Calculated properties

Ba8IrPt2 (C2/m) | r2SCAN meta-GGA | number of electrons in occupied 5p states per Ba atom 6.0 | occupied Ba 5p band centre relative to E$_{F}$ -14.09 eV | number of electrons in occupied 5d states per Ir atom 8.9 | occupied Ir 5d band centre relative to E$_{F}$ -1.57 eV | number of electrons in occupied 5d states per Pt atom 9.5 | occupied Pt 5d band centre relative to E$_{F}$ -2.80 eV
RbTiI3 (C2/m) | r2SCAN+U+rVV10 | Ti–I nearest-neighbor distance 2.91 Å | Rb–I nearest-neighbor distance 3.64 Å